According to r2SCAN+rVV10, benzotriazole adsorbed on α-cristobalite SiO2(101) with 4.9 single silanols per nm² (adsorbed as the whole molecule, 0.61 per square nanometre) has a length of the shortest O-H···N H-bond, measured from the surface H atom to the acceptor of 1.69 Å, a largest change in N-N bond length on adsorption of -0.024 Å and a largest N-H bond length change, adsorbed minus free molecule of 0.020 Å.